DFT (PBE) run on Al1 Ga2 In1 O6 [R3] (remark: doubtful) finished: hole eff. mass (directional harmonic avg.) = 1.653 m_e